Calculations on the orthorhombic AlB₂PAs₂ (1 0 0) surface (Imm2, No. 44) (7.0 Å thin film) with HSE06 yield a calculated smallest direct gap of 1.321 eV.
Calculations on monoclinic Y₅Sc₃As₄P₄ (C2/m, No. 12) with LDA (remark: doubtful: it includes the strain energy of another functional's geometry) yield a formation energy of -1.60 eV per atom.
Calculations on tetragonal Sc₂PdSi₂ (P4/mbm, No. 127) with PET-OMAD-S (machine-learned potential) yield a formation energy of -1.03 eV per atom.
Calculations on the orthorhombic CrFe₂Rh₃ (0 1 0) surface (Cmmm, No. 65) (16.8 Å thin film) with r2SCAN (remark: doubtful) yield a work function of 4.61 eV.